DFT results

DFT-r2SCAN gives tetragonal DyPt2Ge2 (P4/nmm) a mean net atomic charge of Dy from Bader analysis of 1.75 e, a mean net atomic charge of Pt from Bader analysis of -1.19 e and a mean net atomic charge of Ge from Bader analysis of 0.32 e.